DFT results

The band of the bend of SiH bonded to three Si (6 modes per cell) at the reacting site before the step Si-H* + Si(nPr)Cl3 → Si-Si(nPr)Cl2* + HCl on Si(100)-(2×1) with the dangling bond of each dimer atom saturated by H (slab model with a cell area of 1.2 nm²) was studied in DFT (PBEsol) (remark: not checked against measurements), where its infrared intensity (per cell, field normal to the surface) equals 0.5 km/mol. Within r2SCAN+rVV10, the band of the antisymmetric deformation of CH3 bonded to C (mixed with the scissor of CH2 bonded to C and N; antisymmetric deformation of CH3 bonded to N; 8 modes per cell) at the reacting site after the step O-H* + Hf(NEtMe)4 → O-Hf(NEtMe)3* + HNEtMe on α-cristobalite SiO2(101) with 4.9 single silanols per nm² (1.6 nm² cell) (remark: not checked against measurements; the product may have lower forms) is found to have an infrared intensity (per cell, field normal to the surface) of 5.5 km/mol.